Computed values

Within LDA, ordered GeS0.25Te0.25Se0.5 (space group Pm) (remark: doubtful: the cell and its end members may not have kept one structure) is found to have a formation energy referenced to the Pm phases of Ge4SSe3 and Ge4STe3 of 19.25 meV atom⁻¹.